Computed values

Compound  System  Theory  Result
second transition state in the aqueous oxidation of the Ge-Si bond of Ge(SiH3)3-SiH3 (a cluster model of SiGe) by H2O2 with NH3  3 further explicit waters, etchant at 1 mol/L, its parts already together, multistep oxidation; at this point: Ge-Si breaks  B3LYP-D4/C-PCM  Ge-Si distance (bond to the leaving group) 3.154 Å; magnitude of the imaginary frequency 35 cm-1
transition state 1 of the Ge(SiH$_3$)(OH)$_2$-SiH$_3$ + OH⁻ reaction in water (Ge–Si scission, cluster model of SiGe)  no further explicit waters, etchant at 1 mol/L, associative path; at this point: Ge-O forms and H transfer  B3LYP-D4/C-PCM  Ge-Si distance (bond to the leaving group) 2.401 Å; magnitude of the imaginary frequency 69 cm-1; Ge-O distance (forming bond) 2.787 Å; angle between the forming bond and the bond to the leaving group 80 degrees